First-principles data

1. Sr2ZnZrS5 (Cmc21, #36): DFT-r2SCAN maximum e33 over all directions 0.46 C/m², maximum longitudinal piezoelectric coefficient d33* 6.5 pC/N, highest piezoelectric d constant for shear deformation 5.3 pC/N, hydrostatic piezoelectric strain coefficient (magnitude) 6.2 pC/N, maximum longitudinal piezoelectric voltage coefficient 43.3 mV m/N, largest squared thickness coupling factor 2.0 %
2. Pb4TiO6 (Cc, #9): DFT-r2SCAN maximum e33 over all directions 1.00 C/m², maximum longitudinal piezoelectric coefficient d33* 19.9 pC/N, highest piezoelectric d constant for shear deformation 31.5 pC/N, hydrostatic piezoelectric strain coefficient (magnitude) 10.5 pC/N, maximum longitudinal piezoelectric voltage coefficient 70.9 mV m/N, largest squared thickness coupling factor 5.3 %
3. MoTeS (R3m, #160): r²SCAN+rVV10 and r²SCAN maximum e33 over all directions 0.63 C/m², maximum longitudinal piezoelectric coefficient d33* 11.4 pC/N, highest piezoelectric d constant for shear deformation 12.0 pC/N, hydrostatic piezoelectric strain coefficient (magnitude) 10.5 pC/N, maximum longitudinal piezoelectric voltage coefficient 149 mV m/N, largest squared thickness coupling factor 8.1 %
4. GeVO4 (I41md, #109): r²SCAN+U and HSE06 maximum e33 over all directions 1.50 C/m², maximum longitudinal piezoelectric coefficient d33* 4.3 pC/N, highest piezoelectric d constant for shear deformation 5.3 pC/N, hydrostatic piezoelectric strain coefficient (magnitude) 0.7 pC/N, maximum longitudinal piezoelectric voltage coefficient 19.4 mV m/N, largest squared thickness coupling factor 2.0 %
5. Sr4Zr4O11 (Pm, #6): DFT-r2SCAN maximum e33 over all directions 1.68 C/m², maximum longitudinal piezoelectric coefficient d33* 7.2 pC/N, highest piezoelectric d constant for shear deformation 10.0 pC/N, hydrostatic piezoelectric strain coefficient (magnitude) 4.3 pC/N, maximum longitudinal piezoelectric voltage coefficient 18.2 mV m/N, largest squared thickness coupling factor 2.7 %
6. α-quartz germanium dioxide (P3121, #152): DFT-r2SCAN maximum e33 over all directions 0.25 C/m², maximum longitudinal piezoelectric coefficient d33* 6.5 pC/N, highest piezoelectric d constant for shear deformation 13.5 pC/N, hydrostatic piezoelectric strain coefficient (magnitude) 0.0 pC/N, maximum longitudinal piezoelectric voltage coefficient 116 mV m/N, largest squared thickness coupling factor 1.9 %
7. MgCd7Te8 (F-43m, #216): r²SCAN+rVV10 and r²SCAN maximum e33 over all directions 0.12 C/m², maximum longitudinal piezoelectric coefficient d33* 3.0 pC/N, highest piezoelectric d constant for shear deformation 5.3 pC/N, hydrostatic piezoelectric strain coefficient (magnitude) 0.0 pC/N, maximum longitudinal piezoelectric voltage coefficient 34.2 mV m/N, largest squared thickness coupling factor 0.2 %
8. MgZnS2 (Pna21, #33): DFT-r2SCAN maximum e33 over all directions 0.41 C/m², maximum longitudinal piezoelectric coefficient d33* 5.9 pC/N, highest piezoelectric d constant for shear deformation 8.5 pC/N, hydrostatic piezoelectric strain coefficient (magnitude) 0.1 pC/N, maximum longitudinal piezoelectric voltage coefficient 82.0 mV m/N, largest squared thickness coupling factor 2.1 %
9. MgCdSe2 (P-4m2, #115): r²SCAN+rVV10 and r²SCAN maximum e33 over all directions 0.27 C/m², maximum longitudinal piezoelectric coefficient d33* 5.8 pC/N, highest piezoelectric d constant for shear deformation 10.7 pC/N, hydrostatic piezoelectric strain coefficient (magnitude) 0.0 pC/N, maximum longitudinal piezoelectric voltage coefficient 79.7 mV m/N, largest squared thickness coupling factor 1.2 %
10. SrAg2TiS4 (I222, #23): DFT-r2SCAN maximum e33 over all directions 0.21 C/m², maximum longitudinal piezoelectric coefficient d33* 8.6 pC/N, highest piezoelectric d constant for shear deformation 19.4 pC/N, hydrostatic piezoelectric strain coefficient (magnitude) 0.0 pC/N, maximum longitudinal piezoelectric voltage coefficient 56.6 mV m/N, largest squared thickness coupling factor 0.5 %
11. CsB3O5 (cesium triborate) (P212121, #19): DFT-r2SCAN maximum e33 over all directions 0.07 C/m², maximum longitudinal piezoelectric coefficient d33* 1.8 pC/N, highest piezoelectric d constant for shear deformation 6.2 pC/N, hydrostatic piezoelectric strain coefficient (magnitude) 0.0 pC/N, maximum longitudinal piezoelectric voltage coefficient 34.4 mV m/N, largest squared thickness coupling factor 0.2 %
12. Zn3BeO4 (Pmn21, #31): DFT-r2SCAN maximum e33 over all directions 1.10 C/m², maximum longitudinal piezoelectric coefficient d33* 6.8 pC/N, highest piezoelectric d constant for shear deformation 10.1 pC/N, hydrostatic piezoelectric strain coefficient (magnitude) 0.5 pC/N, maximum longitudinal piezoelectric voltage coefficient 74.4 mV m/N, largest squared thickness coupling factor 5.1 %
13. SiO2 (silica) (I-42d, #122): DFT-r2SCAN maximum e33 over all directions 0.13 C/m², maximum longitudinal piezoelectric coefficient d33* 2.3 pC/N, highest piezoelectric d constant for shear deformation 6.4 pC/N, hydrostatic piezoelectric strain coefficient (magnitude) 0.0 pC/N, maximum longitudinal piezoelectric voltage coefficient 68.7 mV m/N, largest squared thickness coupling factor 0.7 %
14. Li2MnSnS4 (Pc, #7): r²SCAN and HSE06 maximum e33 over all directions 0.33 C/m², maximum longitudinal piezoelectric coefficient d33* 7.6 pC/N, highest piezoelectric d constant for shear deformation 11.0 pC/N, hydrostatic piezoelectric strain coefficient (magnitude) 0.4 pC/N, maximum longitudinal piezoelectric voltage coefficient 110 mV m/N, largest squared thickness coupling factor 2.3 %
15. ZrSiTe4 (Cmc21, #36): r²SCAN+rVV10 and r²SCAN maximum e33 over all directions 0.39 C/m², maximum longitudinal piezoelectric coefficient d33* 8.6 pC/N, highest piezoelectric d constant for shear deformation 12.6 pC/N, hydrostatic piezoelectric strain coefficient (magnitude) 8.2 pC/N, maximum longitudinal piezoelectric voltage coefficient 72.6 mV m/N, largest squared thickness coupling factor 2.4 %
16. ErCrO4 (I4122, #98): r²SCAN+U and HSE06 maximum e33 over all directions 0.00 C/m², maximum longitudinal piezoelectric coefficient d33* 0.0 pC/N, highest piezoelectric d constant for shear deformation 2.5 pC/N, hydrostatic piezoelectric strain coefficient (magnitude) 0.0 pC/N, maximum longitudinal piezoelectric voltage coefficient 0.0 mV m/N, largest squared thickness coupling factor 0.0 %
17. Ga3PSe3 (Pmn21, #31): DFT-r2SCAN maximum e33 over all directions 0.24 C/m², maximum longitudinal piezoelectric coefficient d33* 2.8 pC/N, highest piezoelectric d constant for shear deformation 6.2 pC/N, hydrostatic piezoelectric strain coefficient (magnitude) 1.6 pC/N, maximum longitudinal piezoelectric voltage coefficient 27.5 mV m/N, largest squared thickness coupling factor 0.6 %
18. Ag2ZnSnS4 (silver zinc tin sulfide) (I-42m, #121): DFT-r2SCAN maximum e33 over all directions 0.27 C/m², maximum longitudinal piezoelectric coefficient d33* 5.5 pC/N, highest piezoelectric d constant for shear deformation 11.1 pC/N, hydrostatic piezoelectric strain coefficient (magnitude) 0.0 pC/N, maximum longitudinal piezoelectric voltage coefficient 62.0 mV m/N, largest squared thickness coupling factor 0.9 %
19. Cd4BeTe5 (I-4): r²SCAN+rVV10 and r²SCAN maximum e33 over all directions 0.09 C/m², maximum longitudinal piezoelectric coefficient d33* 2.0 pC/N, highest piezoelectric d constant for shear deformation 3.9 pC/N, hydrostatic piezoelectric strain coefficient (magnitude) 0.0 pC/N, maximum longitudinal piezoelectric voltage coefficient 21.9 mV m/N, largest squared thickness coupling factor 0.1 %
20. Ca5(BO3)3F (Cm): DFT-r2SCAN maximum e33 over all directions 0.69 C/m², maximum longitudinal piezoelectric coefficient d33* 6.2 pC/N, highest piezoelectric d constant for shear deformation 10.9 pC/N, hydrostatic piezoelectric strain coefficient (magnitude) 3.3 pC/N, maximum longitudinal piezoelectric voltage coefficient 62.5 mV m/N, largest squared thickness coupling factor 3.2 %
21. Cu2InGaS4 (I-4, #82): DFT-r2SCAN maximum e33 over all directions 0.22 C/m², maximum longitudinal piezoelectric coefficient d33* 2.5 pC/N, highest piezoelectric d constant for shear deformation 5.0 pC/N, hydrostatic piezoelectric strain coefficient (magnitude) 0.0 pC/N, maximum longitudinal piezoelectric voltage coefficient 26.3 mV m/N, largest squared thickness coupling factor 0.4 %
22. TaV2O6 (P1, #1): r²SCAN+U and HSE06 maximum e33 over all directions 2.73 C/m², maximum longitudinal piezoelectric coefficient d33* 10.2 pC/N, highest piezoelectric d constant for shear deformation 13.6 pC/N, hydrostatic piezoelectric strain coefficient (magnitude) 8.3 pC/N, maximum longitudinal piezoelectric voltage coefficient 61.4 mV m/N, largest squared thickness coupling factor 14.6 %
23. Ag2GeS3 (Cc): DFT-r2SCAN maximum e33 over all directions 0.41 C/m², maximum longitudinal piezoelectric coefficient d33* 11.1 pC/N, highest piezoelectric d constant for shear deformation 26.6 pC/N, hydrostatic piezoelectric strain coefficient (magnitude) 1.9 pC/N, maximum longitudinal piezoelectric voltage coefficient 116 mV m/N, largest squared thickness coupling factor 2.4 %
24. Al7BN8 (Cm, #8): DFT-r2SCAN maximum e33 over all directions 1.39 C/m², maximum longitudinal piezoelectric coefficient d33* 4.2 pC/N, highest piezoelectric d constant for shear deformation 5.5 pC/N, hydrostatic piezoelectric strain coefficient (magnitude) 0.9 pC/N, maximum longitudinal piezoelectric voltage coefficient 46.0 mV m/N, largest squared thickness coupling factor 5.2 %
25. gamma-triphosphorus pentanitride: DFT-r2SCAN maximum e33 over all directions 0.75 C/m², maximum longitudinal piezoelectric coefficient d33* 4.1 pC/N, highest piezoelectric d constant for shear deformation 8.2 pC/N, hydrostatic piezoelectric strain coefficient (magnitude) 3.7 pC/N, maximum longitudinal piezoelectric voltage coefficient 47.9 mV m/N, largest squared thickness coupling factor 3.1 %
26. CuRuF5 (Imm2, #44): PBEsol+U maximum e33 over all directions 0.00 C/m², maximum longitudinal piezoelectric coefficient d33* 0.0 pC/N, highest piezoelectric d constant for shear deformation 0.0 pC/N, hydrostatic piezoelectric strain coefficient (magnitude) 0.0 pC/N, maximum longitudinal piezoelectric voltage coefficient 0.0 mV m/N, largest squared thickness coupling factor 0.0 %
27. Y2MnO4(AsO4) (I-4m2, #119): r²SCAN+U and HSE06 maximum e33 over all directions 0.13 C/m², maximum longitudinal piezoelectric coefficient d33* 0.5 pC/N, highest piezoelectric d constant for shear deformation 5.3 pC/N, hydrostatic piezoelectric strain coefficient (magnitude) 0.0 pC/N, maximum longitudinal piezoelectric voltage coefficient 5.0 mV m/N, largest squared thickness coupling factor 0.1 %
28. Mg2SiO4 (magnesium orthosilicate) (Cmc21, #36): DFT-r2SCAN maximum e33 over all directions 1.06 C/m², maximum longitudinal piezoelectric coefficient d33* 3.3 pC/N, highest piezoelectric d constant for shear deformation 8.2 pC/N, hydrostatic piezoelectric strain coefficient (magnitude) 4.5 pC/N, maximum longitudinal piezoelectric voltage coefficient 27.8 mV m/N, largest squared thickness coupling factor 2.4 %
29. MgCdZn2Se4 (I-42m, #121): r²SCAN+rVV10 and r²SCAN maximum e33 over all directions 0.18 C/m², maximum longitudinal piezoelectric coefficient d33* 3.1 pC/N, highest piezoelectric d constant for shear deformation 6.1 pC/N, hydrostatic piezoelectric strain coefficient (magnitude) 0.0 pC/N, maximum longitudinal piezoelectric voltage coefficient 39.0 mV m/N, largest squared thickness coupling factor 0.4 %
30. MgSnAsP (Cc): r²SCAN+rVV10 and r²SCAN maximum e33 over all directions 0.14 C/m², maximum longitudinal piezoelectric coefficient d33* 2.0 pC/N, highest piezoelectric d constant for shear deformation 3.7 pC/N, hydrostatic piezoelectric strain coefficient (magnitude) 0.3 pC/N, maximum longitudinal piezoelectric voltage coefficient 19.6 mV m/N, largest squared thickness coupling factor 0.2 %
31. tetragonal silicon disulfide (I-42d, #122): DFT-r2SCAN maximum e33 over all directions 0.07 C/m², maximum longitudinal piezoelectric coefficient d33* 1.8 pC/N, highest piezoelectric d constant for shear deformation 9.0 pC/N, hydrostatic piezoelectric strain coefficient (magnitude) 0.0 pC/N, maximum longitudinal piezoelectric voltage coefficient 29.3 mV m/N, largest squared thickness coupling factor 0.1 %
32. Cu3O2(AsO4) (Cmc21, #36): r²SCAN and HSE06 maximum e33 over all directions 0.66 C/m², maximum longitudinal piezoelectric coefficient d33* 2.7 pC/N, highest piezoelectric d constant for shear deformation 3.0 pC/N, hydrostatic piezoelectric strain coefficient (magnitude) 5.2 pC/N, maximum longitudinal piezoelectric voltage coefficient 24.7 mV m/N, largest squared thickness coupling factor 2.2 %